Simulation summary

Task: estimate the r2SCAN result for interstitial Au in 3C-SiC (F-43m) (charge +1).
Answer: distance between Au and its 2 nearest C neighbours 2.05 Å, spring constant along the Au–C axis for each of the 2 nearest C atoms 13.8 eV/Å², nearest-neighbor Au–Si distance 2.25 Å, radial force constant of the shortest Au–Si pair 12.2 eV/Å², Au–C distance (3rd to 4th nearest C atoms) 2.43 Å and spring constant for stretching between gold and the 3rd to 4th closest carbon atoms 2.5 eV/Å²